Simulation summary

At the PBE level, a neutral vacant ruthenium site (Vac_Ru) (site 3 of 3) in Ru5Pt (P-6m2) (biaxial ε∥ = +1.5% on (0001), 24 atoms/cell) shows an electronic density of states near the Fermi level (within about 0.4 eV) of 1.164 states/eV per atom.

According to PBE, a neutral vacant silicon site (Vac_Si) in CaF2-type CoSi2 (periodic cell with 24 atoms) has an electronic density of states near the Fermi level (within about 0.4 eV) of 0.438 states/eV per atom.